Computed values

| Formula | System | Functional | Remark | log10 of an upper bound on the high-pressure-limit rate coefficient in cm³ molecule⁻¹ s⁻¹ at 100 °C | log10 of an upper bound on the high-pressure-limit rate coefficient in cm³ molecule⁻¹ s⁻¹ at 200 °C | log10 of an upper bound on the high-pressure-limit rate coefficient in cm³ molecule⁻¹ s⁻¹ at 300 °C | log10 of an upper bound on the high-pressure-limit rate coefficient in cm³ molecule⁻¹ s⁻¹ at 400 °C |
|---|---|---|---|---|---|---|---|
| gas-phase protolysis Co(Me-amd)2 + HI → Co(Me-amd)I + HMe-amd | HMe-amd: N,N'-dimethylacetamidine, Me-amd: N,N'-dimethylacetamidinate | collision theory for hard spheres 5 Å across | not checked against measurements; no saddle was found, and the real rate may be far lower | -9.6 | -9.6 | -9.5 | -9.5 |